## ZrNb2Co4Ge4 (space group Immm)
HISS results
density of electronic states g(E) within roughly 0.4 eV on either side of the Fermi level: 0.345 states/eV per atom

## Ag2CuSiS4 (space group I-4), Sb substituting for Cu, 1 in 4
DFT-HSE06 results
density of electronic states g(E) within roughly 0.4 eV on either side of the Fermi level: 0.052 states/eV per atom

## 2H-niobium disulphide (space group P63/mmc), selenium on the niobium site (SeNb), substitution level 1/8
r2SCAN+D3(BJ)+SOC results
remark: doubtful: the cells may differ in a second way, such as a distortion that only some of them made, so their differences needn't come from the stated change
density of electronic states g(E) within roughly 0.4 eV on either side of the Fermi level: 0.508 states/eV per atom

## ordered Zr0.5Ti0.5IrCoZn (space group P-4m2), tantalum on the titanium site (TaTi), substitution level 1/4
MS1 results
remark: doubtful: the average over energy may be far from the value at the Fermi level itself, and can even change the other way
density of electronic states g(E) within roughly 0.4 eV on either side of the Fermi level: 0.444 states/eV per atom

## Ta2WSe2Te4 (space group P3m1), neutral Ta vacancy (site 1 of 2), 36-atom cell
r2SCAN+rVV10 results
remark: doubtful: the cells may differ in a second way, such as a distortion that only some of them made, so their differences needn't come from the stated change
density of electronic states g(E) within roughly 0.4 eV on either side of the Fermi level: 0.399 states/eV per atom

## TaMoIr2Co4 (space group Amm2), neutral missing iridium atom (VIr), 32-site supercell
r2SCAN+rVV10 results
density of electronic states g(E) within roughly 0.4 eV on either side of the Fermi level: 0.699 states/eV per atom
near-E_F spin polarization: -25.09 %
net spin magnetic moment per cell: 13.38 μB
largest local magnetic moment (spin contribution): 1.317 μB

## Sr2Rh4AgSn3 (space group P-4m2), neutral missing tin atom (VSn) (4-fold site), 30-site supercell
HISS results
density of electronic states g(E) within roughly 0.4 eV on either side of the Fermi level: 0.267 states/eV per atom

## TiPt8 (space group I4/mmm), germanium on the platinum site (GePt) (next to 11 Pt and 1 Ti), 6.25% Ge substitution
DFT-HSE06 results
density of electronic states g(E) within roughly 0.4 eV on either side of the Fermi level: 0.527 states/eV per atom

## Pt4LiCu11 (space group Pmmm), middle impurity pair
r2SCAN+D3(BJ)-ATM results
density of electronic states g(E) within roughly 0.4 eV on either side of the Fermi level: 0.416 states/eV per atom
pair interaction energy (negative = attractive): 0.086 eV

## Yb3Cu4Si4 (space group C2/m), neutral missing ytterbium atom (VYb) (12-fold site), 33-site supercell
DFT-HSE06 results
density of electronic states g(E) within roughly 0.4 eV on either side of the Fermi level: 0.475 states/eV per atom

## VPd5As (space group P4/mmm), tin on the arsenic site (Sn_As), substitution level 1/4
HSE03 results
density of electronic states g(E) within roughly 0.4 eV on either side of the Fermi level: 0.251 states/eV per atom
near-E_F spin polarization: 33.93 %
net spin magnetic moment per cell: 8.055 μB
largest local magnetic moment (spin contribution): 2.002 μB

## CuAl2-type AgIn2, hafnium on the silver site (HfAg), substitution level 1/8
r2SCAN+D3(BJ)+SOC results
density of electronic states g(E) within roughly 0.4 eV on either side of the Fermi level: 0.407 states/eV per atom

## Hf3Ta2NbC6 (space group P-3m1), neutral missing hafnium atom (VHf) (site 1 of 2), 36-site supercell
HSE12s results
density of electronic states g(E) within roughly 0.4 eV on either side of the Fermi level: 0.190 states/eV per atom

## gamma-molybdenum monocarbide, germanium on the molybdenum site (GeMo), substitution level 1/18
r2SCAN+SOC results
density of electronic states g(E) within roughly 0.4 eV on either side of the Fermi level: 0.278 states/eV per atom

## SnWS3Se (space group C2/m)
r2SCAN+D3(BJ) results
density of electronic states g(E) within roughly 0.4 eV on either side of the Fermi level: 0.326 states/eV per atom

## Pd2AgAuZn (space group Cmcm)
HSEsol results
density of electronic states g(E) within roughly 0.4 eV on either side of the Fermi level: 0.207 states/eV per atom
ΔE_mix vs. I4/mmm Pd2Au2Zn and I4/mmm Pd2Ag2Zn: -16.53 meV/atom